DFT results

Ni6Cu3Ga2Si (P-3m1)
functional: r²SCAN
net magnetic moment: 0.00 μB per atom

tetragonal ZrTaGa4 (I-4m2, tetragonal)
functional: r²SCAN
net magnetic moment: 0.00 μB per atom

orthorhombic TlVO3 (Pnma, orthorhombic)
functional: r²SCAN
net magnetic moment: 0.00 μB per atom

CrB-type VB (Cmcm, orthorhombic)
functional: r²SCAN
net magnetic moment: 0.00 μB per atom

orthorhombic Sr2SnO4 (Cmce, orthorhombic)
functional: r2SCANh
net magnetic moment: 0.00 μB per atom

hexagonal AuTi3N2 (P6_3/mmc, hexagonal)
functional: r²SCAN
net magnetic moment: 0.00 μB per atom

NaTa2In (P4/nmm)
functional: PBEsol
net magnetic moment: 0.00 μB per atom

rhombohedral Hf2Ta4C5 (R-3m, rhombohedral)
functional: r²SCAN
net magnetic moment: 0.00 μB per atom